Simulation summary

Task: estimate the LDA result for tetragonal PbTiO3 (P4mm) (at 8 GPa).
Answer: hole mass (harmonic mean over directions) 0.405 m_e

Q: What does PBEsol give for Mg4TiSiO8 (F-43m)?
A: The static dielectric constant is 9.

Task: estimate the PW91 result for Cd₂AsCl (R3m, #160).
Answer: calculated band gap 0.0 eV

Q: What does MACE-MPA-0 (machine-learned potential) give for lanthanum gold arsenide (La₃Au₃As₄) (I-43d, #220)?
A: The lowest optical phonon at the zone centre (negative if imaginary) is 30.99 cm⁻¹.

Q: What does PET-MAD-S 1.6 (machine-learned potential) give for ordered Ta₀.₅Nb₀.₅N (P-6m2, #187) (ordering with P-6m2 symmetry, 25% of pairs unlike)?
A: The shear modulus (Hill average) is 182.8 GPa, the Young's modulus (Hill average) is 443.8 GPa, the highest zone-centre vibration of the computed cell is 665.0 cm⁻¹, the energy relative to the P-3m1 order with 25% unlike pairs is 0.059 meV/atom, the Poisson's ratio (Hill average) is 0.214 and the longitudinal speed of sound in a polycrystal is 6.534 km/s.

Q: What does LDA give for Sr2TiRuO6 (I4/m) (+2.4% biaxial strain in the (001) plane, other dimensions held)?
A: The density of states within about 0.2 eV of the Fermi level is 0.365 states/eV per atom, the spin polarisation near the Fermi level is -35.31 % and the largest spin moment on one atom is 1.209 μB.

Q: What does GW (G0W0@PBEsol) give for alpha-trilithium nitride (+0.5% uniaxial deformation along [0001]) (remark: doubtful: the differences between the cells may be largely numerical noise or rounding)?
A: The calculated smallest direct gap is 2.056 eV.

Task: estimate the PBEsol result for MoP (P-6m2) (-1% biaxial strain in the (10-10) plane).
Answer: density of states within about 0.2 eV of the Fermi level 0.408 states/eV per atom and mean Fermi velocity 6.001 10⁵ m/s